According to DD-RSH-CAM, as a correction to r2SCAN, the (110) surface of Mg4TeSe3 [P-43m] (remark: from the mean of two faces 0.3 eV apart) has an ionisation potential of the most stable crystal face calculated with DD-RSH-CAM of 7.14 eV and an E_vac − E_CBM (DD-RSH-CAM) of 3.33 eV.
According to DD-RSH-CAM, as a correction to r2SCAN, a (100)-oriented surface of CaAlSiN3 (CASN) [P21, #4] (remark: about 0.3 eV more on a face of like energy) has an ionisation potential of the most stable crystal face calculated with DD-RSH-CAM of 4.82 eV and an E_vac − E_CBM (DD-RSH-CAM) of -0.95 eV.